Calculated properties

When one impact of a neutral 25 eV Kr atom on Mo(110) + 0.5 ML O (3-fold hollow, 2×1) (vertical incidence, aimed 0.1 Å from the highest Mo, line passing 1.77 Å from an O at z = +1.1 Å and 1.78 Å from an O at z = +1.1 Å (z up from the top), slab 0 K) is calculated with r²SCAN molecular dynamics (remark: not checked against measurements; one trajectory, not a mean), the kinetic energy of the reflected Kr is 3.21 eV, the share of its energy that the reflected Kr keeps is 12.9 %, the exit angle of the reflected Kr (from the normal) is 35 degrees and the scattering angle of the reflected Kr (from its incident direction) is 145 degrees.